Calculated properties

LiAlTe2 in R-3m | LDA | volume 23 Å³/atom
C5Mo2TaW2 in P3m1, No. 156 | PET-OMAD-S (machine-learned potential) | volume 10 Å³/atom
Se4SnTi in P3m1, No. 156, +2.25% uniaxial strain parallel to [0001] | PET-MAD-S 1.6+D3(BJ) (machine-learned potential) | volume 25 Å³/atom
GaNV2 MAX phase | PBE | volume 12 Å³/atom
GeO8Si2Sn in P2/m, No. 10, ε_biax = +1.2% in the (001) plane | PBE | volume 10 Å³/atom
KLaO6Zr2 in I-42m, No. 121 | r2SCAN | volume 14 Å³/atom
CdSeTe2Zn2 in Cm, No. 8 | Stillinger-Weber (force field) | volume 28 Å³/atom
C4MoTa2W in Amm2, No. 38, ε_biax = -1.5% in the (010) plane | PET-OMat-S (machine-learned potential) | volume 11 Å³/atom